HSE06 predicts that MgLu₂TiO₆ (magnesium lutetium titanium oxide) [R3̄] has a formation energy from the elements of -3.3 eV/atom.

r2SCAN predicts that the intermetallic Ni₂CuIn (100) surface [I4̄m2] (5.6 Å thick film) has an electronic DOS in a window of about ±0.2 eV centered on the Fermi energy of 0.970 states/eV per atom.

r2SCAN gives Sn substituting for Mn in B2 NiMn [Pm-3m] (1 in 16) an a of 2.934 Å, an avg. dopant–NN distance (8 neighbors) of 2.597 Å and a change in average atomic volume of 1.569 %.

HSE06 predicts that Na3AgTe4O14 [C2/m] has a calculated VBM–CBM gap of 1.2 eV.

rVV10 predicts that a Br-for-Se substitution (site 1 of 3) in Nb2 S5 Se3 W2 [P1] (1 out of 6) has an energy of substitution of 0.5 eV.

optPBE-vdW predicts that Pb substituting for Ge in Co5Ge3 [P63/mcm] (1 in 12) has an electronic DOS in a window of about ±0.4 eV centered on the Fermi energy of 1.000 states/eV per atom, a spin polarization around the Fermi energy of -50.50 %, a total magnetization of the cell of 14.68 μB and a maximum local spin moment of 1.116 μB.

HSE06 gives a Fe-for-Si substitution in Hf₅Si₃ (hafnium silicide) [P6₃/mcm] (1 out of 12) (remark: doubtful: it includes the strain energy of another functional's geometry) an energy of substitution of 2.6 eV.

PBEsol predicts that Hf₂TaGe₆ (hafnium tantalum germanide) [C222] (remark: without LO-TO splitting) has a maximum zone-center phonon frequency (no LO-TO splitting) of 239 cm⁻¹.